Calculated properties

Calculations on interfacial Si in the Cu(111)/TaN(111) coincidence cell (rocksalt TaN terminated by Ta) (one solute atom per 0.72 nm², matched at 13:9 surface cells, rotated by 13.9°, TaN strained by -2.3% and -2.3%) with r2SCAN meta-GGA (remark: this method missed its lab check; an idealized interface, with no sites tried inside the TaN; the partner has distorted; the conductor would break within itself first) yield a change in ideal work of separation per segregant atom, Rice-Wang thermodynamic model, segregant on the Cu fracture surface (negative if embrittling) of 0.15 eV and an areal change in interface separation energy caused by the solute, solute left on the Cu surface of 0.03 J m-2. Calculations on MoSi₂ thermal ALD with an ABC sequence of MoBr₄, Si₂Cl₆ and H₂ on Si-terminated hexagonal MoSi₂(10-11) (doses: 10 Pa for 2 s then 100 Pa for 10 s then 100 Pa for 10 s, with 5 s purges) with a mean-field microkinetic model on r2SCAN+rVV10//rev-vdW-DF2 (worse than guessing on published processes) (remark: this model missed its lab check; growth from the precursor alone may be false; some by-products' volatility is assumed; saturation is unsure, as dense layers rebuild the surface; self-limited growth, off the film's composition; the outcome rests on a by-product's vapour pressure, which is very unsure) yield a net growth per cycle (GPC) of Mo at 400 °C of 1.3 atoms/nm² and a net growth per cycle (GPC) of Si at 400 °C of 0.13 atoms/nm². With DD-PBE0 on HSE06 geometries, we obtain for the point defect Mo_Al in α-alumina (charge 0, spin 3/2, about C3 symmetry, nucleus: Al with 6 O at 1.84 to 2.02 Å, 2.7 Å from the atom with the most spin) a ²⁷Al CQ of 3.79 MHz and an atomic spin population (Voronoi partitioning) of 0.004 electrons. With HSE06 hybrid DFT, we obtain for the point defect Co_C in diamond (carbon) (charge -2, spin 3/2, about Td symmetry, nucleus: C with 4 C at 1.54 Å, 4.62 Å from the atom with the most spin, mean of 4 alike) a carbon-13 contact hyperfine coupling of 1.18 MHz, an anisotropic ¹³C HFC A_aniso (A∥ = A_iso + 2A_aniso) of 0.15 MHz and an atomic spin population (Voronoi partitioning) of 0.001 electrons. Calculations on a surface Ni atom (bonded to 4 Si, and to I of the adsorbate; 0.1 Å above the adsorbate-free surface's top heavy atom; one of 2 alike) beside intact adsorbed SiI4 on bare, unpassivated NiSi(010) (space group No. 62, Pnma setting, b shortest) (coverage 0.89 per nm²) with PBEsol ΔSCF on r2SCAN+rVV10 geometries (remark: its lab check passed, but had no case like this; the thin slab distorts; the surface is metastable, as it has a lower form; partly dissociated, with a bond stretched by over 18%; its calibration, in a metal, may not carry over; at best metastable, as a reacted form is lower) yield an EB(Ni 2p3/2) (EF = 0, calibrated to one experimental line) of 852.95 eV. Calculations on Si on Ga's site next to a vacancy of Ga in wurtzite GaN (P63mc) (net spin 1 μB at charge -1 and 0 μB at charge -2) with HSE06 hybrid DFT (remark: from an extrapolated curve; such barriers missed their lab check, and real ones can be far lower) yield a classical activation energy for hole capture at charge -2, from the CC diagram of 1.27 eV. With r2SCAN meta-GGA, we obtain for an O atom (neighbours Ga at 1.84 Å (which has 4 O), Ga at 1.86 Å (4 O), Zn at 1.96 Å (4 O)) in amorphous Ga-Zn oxide (Ga:Zn = 2:1) (defect-free, quenched sample 5) (remark: not checked against measurements; a learned potential made the glass) an initial-state O 1s core-level binding energy shift relative to the O average in the defect-free film of 0.11 eV. With BEEF-vdW on rev-vdW-DF2 geometries, we obtain for an ordered monolayer of the phosphonic acid C6H7O3P (R-PO(OH)2 → RPO3H* + ½ H2, R = phenyl) on bare Ag(111) surface (3.47 molecules per nm², 1 per cell) (remark: this kind of calculation missed its lab check; such changes were mostly too negative) a work function change upon coating of -0.52 eV. Calculations on Sb_Sn-Zn_Sn in rutile tin dioxide (No. 136) (charge +1, spin 1, about C1 symmetry, nucleus: O with 2 Sn at 2.14 to 2.16 Å and 1 Zn at 2.29 Å, with the most spin) with HSE06 hybrid DFT yield a ¹⁷O principal hyperfine coupling constant (smallest in magnitude) of 41.6 MHz, a ¹⁷O A-tensor eigenvalue of intermediate magnitude of 42.2 MHz, a largest-magnitude principal value of the ¹⁷O hyperfine tensor of -159 MHz and a core spin-polarisation contribution to A_iso(¹⁷O) of 57.8 MHz. Calculations on an O atom (of a hydroxyl; neighbours In at 2.19 Å (which has 6 O), In at 2.24 Å (6 O), In at 2.48 Å (6 O); H at 0.979 Å; 0.98 Å from the defect) at interstitial H (charge +1; as a hydroxyl; nearest metals In at 2.5 Å, In at 2.7 Å, In at 2.9 Å, In at 3.0 Å and In at 3.1 Å) in amorphous InGaO_x (In/Ga = 3/1) (1 eV broadening, energy scale calibrated to ZnO's measured peak) with r2SCAN with half a core hole (remark: not checked against measurements; a learned potential made the glass) yield an O K-edge XANES peak height (absolute cross section, peak 1 of 3) of 0.77 Mb, an O K-edge absorption cross section at the 2nd of 3 peaks of 0.99 Mb and an O K-edge XANES peak cross-section (peak 3 of 3) of 0.99 Mb. Calculations on rock-salt ZnO with 2.08% Ge substitution and 2.08% compensating cation vacancies (both per cation site) (stress-free, one quasi-random Zn46GeO48 cell) with GGA-PBEsol (remark: the same calculation in r2SCAN+rVV10 missed its lab check) yield an energy relative to the wurtzite phase of 181.6 meV per formula unit. With PBEsol ΔSCF on r2SCAN+rVV10 geometries, we obtain for a Cl atom (bonded to Si; accepting an H bond from O) of intact adsorbed SiH2Cl2 on hydroxylated wurtzite ZnO(0001) (5.6 bridging OH/nm²) (coverage 0.92 per nm²) (remark: its lab check passed, but had no case like this; the slab has an unscreened polarization field; the slab's own field lowers the top's lines by roughly 0.2 eV against the substrate's; at best metastable, as a reacted form is lower; a bond of the surface opens) a Cl 2p3/2 binding energy (referenced to the vacuum level of the adsorbate-free surface, calibrated to one measured line) of 201.56 eV. With r2SCAN+rVV10, we obtain for a surface Si atom (bonded to 3 Co and 3 Si, and to Cl of the adsorbate; 0.1 Å below the adsorbate-free surface's top heavy atom; one of 2 alike) beside reacted NbCl5 (split into Cl3Nb (on Co and Si) and 2 × Cl (on Si)) on CoSi₂(111) (bare, Si-Co-Si termination) (coverage 0.91 per nm²) (remark: other products may be lower) a minimum Si–Co bond length of 2.30 Å, a longest Si-Co bond distance of 2.32 Å, a minimum Si–Si bond length of 2.51 Å, a longest Si–Si bond length of 2.57 Å and a Si–Cl bond length to the adsorbate of 2.07 Å. With GGA-PBEsol, we obtain for Pca2₁ Hf₀.₅Zr₀.₅O₂ with 6.25% La on cation sites and 3.12% H on anion sites (stress-free, one quasi-random Hf15Zr15La2O62H2 cell) a direction-averaged clamped-strain static permittivity of 24.5, a static dielectric constant for E ∥ a (long axis), clamped cell of 21.4, an ε22(0), electronic plus ionic, at fixed strain of 26.3 and a static relative permittivity εr along the polar c-axis at constant strain of 25.7. Calculations on the reaction Si-O + NH3 → Si-NH2 + H-O of one molecule with one Si-O bond in vitreous Y₂Si₂O₇ (at one 1.61 Å bond picked for a low transition state, with the attacked Si bonded to 4 O, and the leaving O to 1 Si and 2 Y at angles of 120° and 130° to the bond) with r2SCAN on r2SCAN+rVV10 geometries (remark: barely checked against measurements; a learned potential made the glass; other bonds change too; probably about 0.2 eV too low, to judge by coupled cluster on molecules; the search is unsure in glasses with a metal; the attacked bond doesn't fully break; a higher saddle may lie on the way) yield a ΔE‡ (relative to the separated gas molecule and glass) of 0.98 eV. Calculations on an In atom (bonded to 5 O; to 6 O without the defect; 2.15 Å from the defect) at an O vacancy (charge 0; the missing O was bonded to 1 In, 1 Ga and 1 Zn; nearest metals Ga at 1.4 Å, Zn at 1.6 Å, In at 2.1 Å, Zn at 3.3 Å and Zn at 3.4 Å) in a-In–Ga–Zn–O with cation ratio In:Ga:Zn = 5:1:3 with r2SCAN meta-GGA (remark: not checked against measurements; a learned potential made the glass; with the core hole its sign may differ) yield an initial-state In 1s core-level binding energy shift relative to the In average in the defect-free film of 0.06 eV and an initial-state contribution to the In 1s binding energy shift, referenced to the same atom with no defect present of 0.50 eV. Calculations on InSb (space group F-43m) doped with 2.3×10²⁰ cm⁻³ Ge occupying 1.56% of the Sb sublattice (periodic array of neutral dopants, at the undoped r2SCAN+rVV10 lattice, no spin-orbit coupling) with TASK on r2SCAN geometries (remark: the same calculation in HSE06 missed its lab check) yield a doping-induced increase in optical bandgap of 0.250 eV, an optical (conductivity) effective mass of holes of 0.356 m_0 and a bare plasma frequency ωp of 0.935 eV. Calculations on O on N's site next to interstitial O in β-Si3N4 (P63/m) (on the N site with 3 Si neighbours at a mean 1.74 Å, net spin 1 μB at charge -2 and 0 μB at charge -3) with HSE06 hybrid DFT (remark: one charge is never the lowest (negative U)) yield a (2-/3-) CTL above the VBM of 4.63 eV and a (2-/3-) CTL below the CBM of 1.14 eV. With r2SCAN with HSE06 band edges + a polaron self-interaction correction, we obtain for the point defect Hf_Mg in MgZn₇Se₈ (No. 216) (an ordered alloy) (remark: such peaks were too low in GaN) a free-to-bound emission peak (radiative hole capture, initial q = +1) of 1.53 eV. Calculations on the gas-phase oxidative addition IrCp + HCl → IrHCpCl with ωB97M-V//ωB97X-D3(BJ) (remark: this method missed its lab check on transition metals' reaction enthalpies; strong spin-orbit coupling is left out) yield an enthalpy change of the reaction at 298 K of -335.3 kJ/mol, a ΔG_rxn (100 °C, 1 bar) of -273.2 kJ/mol, a ΔG_rxn (200 °C, 1 bar) of -256.3 kJ/mol, a ΔG_rxn (300 °C, 1 bar) of -239.4 kJ/mol and a ΔG_rxn (400 °C, 1 bar) of -222.6 kJ/mol. Calculations on Zn/Ti co-substituted wurtzite AlN with cation-site fractions of 8.33% Zn and 8.33% Ti ((0001) film at +3% biaxial strain, one quasi-random Al40Zn4Ti4N48 cell, lowest unconstrained path found for polarization reversal in 48 formula units) with r2SCAN meta-GGA (remark: not checked against measurements) yield a ΔEsw (switching barrier) of 66.2 meV per formula unit. With r2SCAN meta-GGA, we obtain for an In atom (neighbours O at 2.07, 2.16, 2.18, 2.19, 2.33 and 2.36 Å; nearest metal Ga at 3.15 Å; 3.94 Å from the defect) at an O vacancy with one H 2.5 Å away (charge 0; as H on metal; the missing O was bonded to 2 In and 2 Zn; the metals nearest to the vacant site are In at 2.3 Å, Zn at 2.4 Å, Zn at 2.4 Å, In at 2.8 Å and Zn at 2.9 Å) in amorphous InGaZnO4 (remark: a learned potential made the glass; it may ionize in a larger cell; this form is never the stable one in HSE06) a Ns↑ − Ns↓ in the atom's PAW sphere of 0.007 electrons, an α minus β p-electron population in the atom's PAW sphere of 0.001 electrons and a spin-up minus spin-down d occupation in the atom's PAW sphere of 0.001 electrons. With HSE06 hybrid DFT, we obtain for the point defect Sn_As in Al₈SbAs₇ (No. 216) (an ordered alloy, on the 24g site with 4 Al neighbours at a mean 2.47 Å) (remark: not checked against measurements) a highest stable charge q of 1 e and a lowest stable charge state of -1 e. Calculations on a Ga atom (neighbours O at 1.83, 1.91, 1.92 and 1.99 Å; H at 1.76 Å; nearest metal Ga at 2.93 Å; 1.76 Å from the defect) at an O vacancy holding one H (charge -1; as H on metal; the missing O was bonded to 1 In, 2 Ga and 1 Zn; nearest metals Zn at 1.6 Å, Ga at 2.0 Å, Ga at 2.1 Å, In at 2.5 Å and Ga at 2.9 Å) in a-In–Ga–Zn–O with cation ratio In:Ga:Zn = 2:3:1 with r2SCAN meta-GGA (remark: such values missed their lab check; a learned potential made the glass; it may ionize in a larger cell; metals trap two of the electrons, and in HSE06 such forms are almost never as stable as charge +1) yield a ⁷¹Ga quadrupolar coupling constant C_Q of -17.0 MHz and an EFG tensor asymmetry of 0.74. Calculations on the reaction O-Zr(NEtMe)2(OH)* + H2O → O-Zr(NEtMe)(OH)2* + HNEtMe (co-reactant's ligand exchange; following O-H* + Zr(NEtMe)4 → O-Zr(NEtMe)3* + HNEtMe and then O-Zr(NEtMe)3* + H2O → O-Zr(NEtMe)2(OH)* + HNEtMe; the grafted Zr is bonded to one O and one OH of the surface) on low-cristobalite SiO₂(101) carrying 4.9 single (Q³) SiOH groups per 100 Å² (1.63 nm² cell) with RPBE//r2SCAN+rVV10 (remark: r2SCAN+rVV10 missed its lab check on barriers) yield an activation energy Ea measured from the adsorbed state of 0.67 eV, a TS energy relative to isolated reactants of 0.24 eV, a back-reaction barrier from the surface-bound products of 1.39 eV and a maximum rise in energy from any state to a later one on the full reaction and desorption profile of 0.67 eV. With r2SCAN meta-GGA, we obtain for a Zn atom (bonded to 5 O; to 6 O without the defect; 2.71 Å from the defect) at interstitial H (charge -1; as a hydroxyl; nearest metals Ga at 2.3 Å, Ga at 2.4 Å, Ga at 2.4 Å, Zn at 2.7 Å and Ga at 3.1 Å) in amorphous GaZnO_x (Ga/Zn = 5/1) (remark: such values missed their lab check; a learned potential made the glass; metals trap two of the electrons; includes a lasting rearrangement of the glass) a ⁶⁷Zn quadrupole coupling C_Q (eQV_zz/h) of -13.8 MHz and an EFG tensor asymmetry of 0.64. With LAK on r2SCAN geometries, we obtain for an O atom (bonded to 2 In and 2 Zn; to 2 In, 1 Ga and 1 Zn without the defect; 3.93 Å from the defect) at an O vacancy with one H 2.1 Å away (charge -1; as H on metal; the missing O was bonded to 3 In and 1 Zn; the metals nearest to the vacant site are Zn at 1.7 Å, In at 1.7 Å, In at 2.1 Å, In at 2.6 Å and Zn at 3.6 Å) in a-In–Ga–Zn–O with cation ratio In:Ga:Zn = 2:1:2 (remark: such values missed their lab check; a learned potential made the glass; it may ionize in a larger cell; metals trap two of the electrons, and in HSE06 such forms are almost never as stable as charge +1) a ¹⁷O NMR quadrupolar coupling parameter C_Q of 2.54 MHz. With GGA-PBEsol, we obtain for titanium disilicide (No. 70) (C54 structure, axes b < a < c, in compression along [100], other stresses relaxed) a compressive Cauchy stress at a compressive strain of 0.8% of 2.76 GPa, a compressive Cauchy stress at a compressive strain of 2% of 7.25 GPa, a compressive Cauchy stress at a compressive strain of 4% of 15.8 GPa, a compressive Cauchy stress at a compressive strain of 6% of 25.8 GPa, a compressive Cauchy stress at a compressive strain of 8% of 36.9 GPa and a compressive Cauchy stress at a compressive strain of 10% of 49.5 GPa. Calculations on threefold-coordinated Si atom bonded to two Si and one O, close to the HfSiO₄/Si(001) interface (0.6 Å into the Si from interface 2, the lower (001) face of Si against HfSiO4, total charge 0, reaction: Si-H → H in one of that atom's back bonds) with r2SCAN + transition-state theory with a kT/h prefactor (remark: one path at one site in one model; the same calculation in HSE06 missed its lab check) yield a log10 kf (kf in s⁻¹, ZPE-corrected) at 125 °C of -12.0 and a log10 kf (kf in s⁻¹, ZPE-corrected) at 400 °C of -1.6. Calculations on a Zn atom (bonded to 5 O at 1.99 to 2.29 Å) in a-In–Ga–Zn–O with cation ratio In:Ga:Zn = 1:4:1 (defect-free, quenched sample 6) with r2SCAN meta-GGA (remark: such values missed their lab check; a learned potential made the glass) yield a ⁶⁷Zn quadrupole coupling C_Q (eQV_zz/h) of 15.4 MHz and an EFG tensor asymmetry of 0.62. Calculations on Zr diffusion along the coincidence interface of Rh(111) with Ti-terminated TiN(111) (matched at 16:13 surface cells, rotated by 13.9°, TiN strained by -0.4% and -0.4%) with r2SCAN meta-GGA (remark: this method missed its lab check; an idealized interface; metastable, as the host can rebuild around the defect) yield a vacancy-mediated migration barrier of substitutional Zr on Rh sites along [-101], as an Zr–vacancy pair of 1.86 eV and a vacancy-mediated migration barrier of substitutional Zr on Rh sites along [1-21], as an Zr–vacancy pair of 1.86 eV. Calculations on the reaction Zr* + 4 F* + 3 SiBr4(g) → Zr vacancy + ZrFBr3(g) + 3 SiFBr3(g) at a top Zr atom (originally bonded to 6 F) on amorphous form of ZrF₄ (1.39 nm² cell) with HSE06-D3(BJ)//r2SCAN+rVV10 (remark: r2SCAN+rVV10 missed its lab check on which materials etch; one site of one small amorphous model) yield a ΔE_rxn per atom removed (overall reaction) of 1.85 eV.